First-principles data

Compound & Space group & System & Method & Result \\
\hline
MgZn$_{7}$O$_{8}$ & Cm, #8 & - & HSE06@PBE & calculated E$_{g}$^dir 2.858 eV \\
AgHg$_{2}$AlSe$_{2}$S$_{2}$ & P1, #1 & - & HSE06 & calculated band gap 1.29 eV \\
ZrIr$_{2}$Au & P4/mmm, #123 & +1% uniaxial deformation along [001] & PBEsol & electronic DOS in a window of about ±0.2 eV centered on the Fermi energy 0.755 states/eV per atom; mean magnitude of the group velocity on the Fermi surface 3.390 10⁵ m/s; strain energy 1.161 meV/atom; uniaxial stress (tension positive) 2.334 GPa \\
KVBr$_{6}$ & F$\bar{4}$3m, #216 & - & PBEsol & polycrystalline longitudinal elastic wave velocity v$_{l}$ 1.938 km s⁻¹; polycrystalline shear wave velocity 0.755 km s⁻¹; θ$_{D}$ from the mean sound velocity 80.30 K \\
Cs$_{2}$BeSi & Cmcm, #63 & - & PBEsol & ρ$_{calc}$ 3.756 g/cm³; avg. NN distance r$_{NN}$ 2.839 Å; lattice constant a 11.35 Å; length of lattice vector b 7.400 Å; c lattice constant 6.380 Å; average distance from the Be site to its 2 nearest neighbors 2.152 Å \\
Sr$_{2}$NiPdS$_{4}$ & C2/m, #12 & - & PBEsol & atomic volume 21.7 Å³/atom \\
Sr$_{3}$GeO$_{5}$ & P$\bar{4}$3m, #215 & - & PBEsol & atomic volume 16.4 Å³/atom \\
HgZn$_{3}$S$_{4}$ & Amm2, #38 & Imm2-ordered & PET-OMAD-S (machine-learned potential) & E$_{form}$ -0.65 eV per atom \\
HfMoSi$_{3}$C$_{5}$ & P3m1, #156 & - & PBEsol & E$_{form}$ 0.02 eV per atom \\
RbKMnF$_{6}$ & F$\bar{4}$3m, #216 & parallel spins & r2SCAN & net magnetization 0.33 μ_B/atom \\
Hf$_{2}$VS$_{6}$ & R$\bar{3}$, #148 & external pressure of 3 GPa & r2SCAN+D3(BJ) & net magnetization 0.11 μ_B/atom \\
Mg$_{2}$CdSn$_{3}$O$_{6}$ & Cm, #8 & - & r2SCAN+D3(BJ) & E$_{form}$ -1.83 eV per atom \\